Sb3GaSe4Te2, two-dimensional (2D) nanosheet, in-plane ε_xx = ε_yy = +0.5% by HSE06@PBE (remark: doubtful: the k-points may have missed a band edge, or a crossing of bands) → ionisation energy 5.41 eV
ZrSnSSe3 (P3m1), +1% biaxial strain in the (0001) plane by DFT (LDA) → calculated minimum direct energy gap 0.899 eV